Calculated properties

With r²SCAN, we obtain for neutral Mn_i in H4MnO2Br2 in C2/m, No. 12 (supercell of 36 atoms) (remark: not the ground state) a total spin moment per cell of 25 Bohr magnetons and a max. atomic spin moment ms of 4.526 Bohr magnetons.
With r²SCAN, we obtain for As_C in Y2CBr2 in R-3m, No. 166 (1 out of 7) (remark: doubtful) a total spin moment per cell of 0.000 Bohr magnetons and a max. atomic spin moment ms of 0.000 Bohr magnetons.
With PBEsol+SOC, we obtain for Sc substituting for Hf in La2Hf3O9 in I23 (1 in 6) a total spin moment per cell of 0.933 Bohr magnetons, a max. atomic spin moment ms of 0.211 Bohr magnetons and a largest magnitude of the atomic orbital moment μL of 0.006 Bohr magnetons.
Calculations on N_O in a sheet of H2P2ZrO6 (1 out of 18) with PBEsol yield a total spin moment per cell of 1 Bohr magnetons and a max. atomic spin moment ms of 0.498 Bohr magnetons.
With r2SCAN+rVV10, we obtain for Mn_B in cubic boron monoarsenide in F-43m, No. 216 (1 out of 27) a total spin moment per cell of 4 Bohr magnetons and a max. atomic spin moment ms of 3.514 Bohr magnetons.
Calculations on a neutral C interstitial in Ti3IrCo2 in P4/mmm (24-atom cell) with HSE06 (remark: doubtful) yield a total spin moment per cell of 9.308 Bohr magnetons.
With r²SCAN, we obtain for neutral O_i in Sr2ScRuO6 in C2/m, No. 12 (supercell of 30 atoms) (remark: not the ground state) a total spin moment per cell of 9 Bohr magnetons and a max. atomic spin moment ms of 1.730 Bohr magnetons.
With r²SCAN, we obtain for neutral I_i in NaNiO6I in P312, No. 149 (supercell of 27 atoms) a total spin moment per cell of 1 Bohr magnetons and a max. atomic spin moment ms of 0.811 Bohr magnetons.